Simulation summary

Task: estimate the r2SCAN meta-GGA result for InScO (No. 166).
Answer: length of lattice vector a 3.466 Å, unit-cell edge length c 30.43 Å, density 5.531 g/cc and mean nearest-neighbour (NN) spacing 2.395 Å

Task: estimate the HSE06 hybrid DFT result for InSiO<sub>3</sub> (No. 162).
Answer: length of lattice vector a 5.196 Å, unit-cell edge length c 5.766 Å, density 4.702 g/cc and mean nearest-neighbour (NN) spacing 1.761 Å